Simulation summary

compound & symmetry & functional & remark & result \\
\hline
InSb₃STe₅ & Pm & rVV10 & - & shear modulus (VRH average) 14.43 GPa; E_Hill 37.67 GPa; ν_VRH 0.305 \\
SnNiLa & P6₃/mmc & DFT-r2SCAN & doubtful: it relaxed to a cell whose proportions differ from the given one's by over 8% & ΔHf -0.60 eV/atom \\
Sn₄Se₅ & I4/m & DFT-PBEsol & - & electronic density of states near the Fermi level (within about 0.2 eV) 0.500 states/eV per atom; shear modulus (VRH average) 17.26 GPa; E_Hill 46.00 GPa; C11 82.67 GPa; C12 26.64 GPa; C13 24.66 GPa \\
FeLiO₆Cl & P312 & DFT-HSE06 & - & volumetric mass density 3.724 g/cm^3; mean NN distance 1.732 Å; lattice constant a 4.625 Å; c 4.674 Å; average of the 6 shortest interatomic distances from the Li site 2.222 Å \\